Simulation summary

| crystal | functional | remark | result |
|---|---|---|---|
| individual Co adatom on the (10-10) face of cobalt | transition-state theory on r²SCAN+rVV10 with RPBE's prefactor | this method missed its lab check on barriers; only a scale, as the barrier is under 3 kT | per-path rate constant for hopping in the lowest-barrier direction at 25 °C 1.3e+12 s⁻¹; per-path rate constant for hopping in the lowest-barrier direction at 100 °C 1.6e+12 s⁻¹; per-path rate constant for hopping in the lowest-barrier direction at 250 °C 2.2e+12 s⁻¹; per-path rate constant for hopping in the lowest-barrier direction at 400 °C 2.5e+12 s⁻¹ |
| Ru/Pd(2 ML)/Ru(0001) with the overlayer pseudomorphic, single adatom | transition-state theory on r²SCAN+rVV10 | not checked against measurements; the added element's arrangement is assumed | per-path rate constant for hopping in the lowest-barrier direction at 25 °C 8.1e+10 s⁻¹ |
| one Ni adatom on pseudomorphic 2 ML Ni/Cu(111) | transition-state theory on RPBE with PBEsol's prefactor | not checked against measurements; the added element's arrangement is assumed | per-path rate constant for hopping in the lowest-barrier direction at 25 °C 9.6e+10 s⁻¹ |
| one Nb adatom on pseudomorphic 2 ML Nb/Ta(110) | transition-state theory on PBEsol with r²SCAN+rVV10's prefactor | not checked against measurements; functionals disagree on its spin; the added element's arrangement is assumed | per-path rate constant for hopping in the lowest-barrier direction at 25 °C 6.9e+07 s⁻¹; per-path rate constant for hopping in the lowest-barrier direction at 100 °C 5.3e+08 s⁻¹; per-path rate constant for hopping in the lowest-barrier direction at 250 °C 5.3e+09 s⁻¹; per-path rate constant for hopping in the lowest-barrier direction at 400 °C 1.9e+10 s⁻¹ |
| single Mo adatom on Mo(110) with 25% of the surface-layer atoms replaced by Co | transition-state theory on PBEsol | not checked against measurements; the added element's arrangement is assumed | per-path rate constant for hopping in the lowest-barrier direction at 25 °C 1.3e-08 s⁻¹; per-path rate constant for hopping in the lowest-barrier direction at 100 °C 0.00016 s⁻¹; per-path rate constant for hopping in the lowest-barrier direction at 250 °C 7.3 s⁻¹; per-path rate constant for hopping in the lowest-barrier direction at 400 °C 2800 s⁻¹ |
| single Rh adatom on Rh(111) with 25% of the surface-layer atoms replaced by Co | transition-state theory on PBEsol | not checked against measurements; the program warned about an electronic state; the added element's arrangement is assumed | per-path rate constant for hopping in the lowest-barrier direction at 25 °C 38000 s⁻¹; per-path rate constant for hopping in the lowest-barrier direction at 100 °C 1.4e+06 s⁻¹; per-path rate constant for hopping in the lowest-barrier direction at 250 °C 8.5e+07 s⁻¹; per-path rate constant for hopping in the lowest-barrier direction at 400 °C 8.2e+08 s⁻¹ |
| individual Ru atom on an uncovered RuAl(110) substrate | transition-state theory on RPBE with rev-vdW-DF2's prefactor | the same calculation in r2SCAN+rVV10 missed its lab check on barriers; functionals disagree on its spin | per-path rate constant for hopping in the lowest-barrier direction at 25 °C 1.9 s⁻¹; per-path rate constant for hopping in the lowest-barrier direction at 100 °C 510 s⁻¹; per-path rate constant for hopping in the lowest-barrier direction at 250 °C 290000 s⁻¹; per-path rate constant for hopping in the lowest-barrier direction at 400 °C 9.9e+06 s⁻¹ |
| individual Hf atom on an uncovered TiN(100) substrate | transition-state theory on RPBE with r²SCAN+rVV10's prefactor | the same calculation in r2SCAN+rVV10 missed its lab check on barriers; the program warned about an electronic state | per-path rate constant for hopping in the lowest-barrier direction at 25 °C 2.3e+08 s⁻¹; per-path rate constant for hopping in the lowest-barrier direction at 100 °C 1.2e+09 s⁻¹; per-path rate constant for hopping in the lowest-barrier direction at 250 °C 8.6e+09 s⁻¹; per-path rate constant for hopping in the lowest-barrier direction at 400 °C 2.5e+10 s⁻¹ |
| single Ag adatom on Ag(111) at +3% biaxial strain | transition-state theory on PBEsol with r²SCAN+rVV10's prefactor | not checked against measurements; only a scale, as the barrier is under 3 kT | per-path rate constant for hopping in the lowest-barrier direction at 25 °C 7.9e+10 s⁻¹; per-path rate constant for hopping in the lowest-barrier direction at 100 °C 1.4e+11 s⁻¹; per-path rate constant for hopping in the lowest-barrier direction at 250 °C 2.7e+11 s⁻¹; per-path rate constant for hopping in the lowest-barrier direction at 400 °C 3.9e+11 s⁻¹ |
| single W adatom on W(110) with 25% of the surface-layer atoms replaced by Ti | transition-state theory on RPBE with r²SCAN+rVV10's prefactor | not checked against measurements; the added element's arrangement is assumed | per-path rate constant for hopping in the lowest-barrier direction at 25 °C 1e-14 s⁻¹; per-path rate constant for hopping in the lowest-barrier direction at 100 °C 2e-09 s⁻¹; per-path rate constant for hopping in the lowest-barrier direction at 250 °C 0.0022 s⁻¹; per-path rate constant for hopping in the lowest-barrier direction at 400 °C 5.0 s⁻¹ |